DFT results

Calculations on a (101) film of TaAs2 (about 10 Å thick, with P for the outermost As) with DFT-HSE06 yield an E_vac − E_F of 5.10 eV.